cubic K<sub>7</sub>CuSi<sub>8</sub> in Pa-3, No. 205
functional: DFT-r2SCAN
formation energy: -0.12 eV per atom

monoclinic W<sub>3</sub>Te<sub>2</sub>Se<sub>4</sub> in C2/c, No. 15
functional: r²SCAN+rVV10
formation energy: -0.42 eV per atom

orthorhombic LaInN<sub>2</sub> in Pmc2<sub>1</sub>, No. 26
functional: DFT-HSE06
formation energy: -0.61 eV per atom

BaLaAlO4 in P212121
functional: DFT-r2SCAN
formation energy: -3.41 eV per atom

Y7InN7 in P4/mmm
functional: DFT-r2SCAN
formation energy: -1.80 eV per atom

orthorhombic Y<sub>2</sub>Mg<sub>7</sub>OsAu<sub>8</sub>Sn<sub>9</sub> in Imm2, No. 44
functional: DFT-PBEsol
formation energy: -0.47 eV per atom

triclinic Sr<sub>39</sub>LaCu<sub>15</sub>HgO<sub>64</sub> in P1, No. 1
functional: r²SCAN+U
formation energy: -2.31 eV per atom

monoclinic Na<sub>2</sub>BaGeSb<sub>2</sub>(PO<sub>4</sub>)<sub>6</sub> in C2/m, No. 12
functional: DFT-r2SCAN
formation energy: -2.27 eV per atom

cubic Be<sub>10</sub>Ge<sub>3</sub>Te<sub>16</sub> in P-43n, No. 218
functional: r²SCAN+rVV10
formation energy: -0.31 eV per atom

cubic SrTa<sub>2</sub>O<sub>6</sub> (strontium metatantalate) in Fm-3m, No. 225
functional: DFT-HSE06
formation energy: -3.09 eV per atom

orthorhombic Mn<sub>3</sub>V<sub>2</sub>O<sub>8</sub> (manganese orthovanadate) in Cmce, No. 64
functional: r²SCAN+U
formation energy: -2.30 eV per atom

monoclinic In<sub>15</sub>GeTe<sub>8</sub>S<sub>16</sub> in Cm, No. 8
functional: HSEsol
formation energy: -0.54 eV per atom

CsSc3O2N2 in P21/m
functional: r²SCAN+rVV10
formation energy: -2.58 eV per atom

orthorhombic ScNi<sub>4</sub>Si in Cccm, No. 66
functional: DFT-r2SCAN
formation energy: -0.55 eV per atom

rhombohedral Y<sub>3</sub>ScO<sub>6</sub> in R-3, No. 148
functional: DFT-HSE06
formation energy: -3.73 eV per atom

trigonal GaTe (gallium telluride) in P-3m1, No. 164
functional: r²SCAN+rVV10
formation energy: -0.41 eV per atom
expt.: GaTe (C2/m): formation enthalpy -78.8 kJ/mol (298 K, calorimetry)

orthorhombic Ba<sub>3</sub>Pt<sub>7</sub>Au<sub>8</sub> in Cmmm, No. 65
functional: DFT-r2SCAN
formation energy: -0.57 eV per atom

orthorhombic NbPt in Pmma, No. 51
functional: DFT-r2SCAN
formation energy: -0.69 eV per atom

triclinic Sr<sub>6</sub>Nb<sub>2</sub>O<sub>11</sub> in P1, No. 1
functional: r²SCAN+rVV10
formation energy: -3.20 eV per atom

KSbO3-type Bi<sub>3</sub>Mn<sub>3</sub>O<sub>11</sub>
functional: DFT-r2SCAN
formation energy: -1.69 eV per atom

Ti3TaO3N in Amm2
functional: DFT-r2SCAN
formation energy: -2.43 eV per atom

Na2Ca6Mn8H3Si15BO45 in P1
functional: r²SCAN+U
formation energy: -2.81 eV per atom

rhombohedral Sc<sub>3</sub>Hf<sub>4</sub>N<sub>8</sub> in R-3m, No. 166, spin-restricted
functional: r²SCAN+rVV10
formation energy: -2.03 eV per atom

tetragonal NaPt<sub>4</sub>Si<sub>4</sub> in I422, No. 97, spin-restricted
functional: DFT-r2SCAN
formation energy: -0.55 eV per atom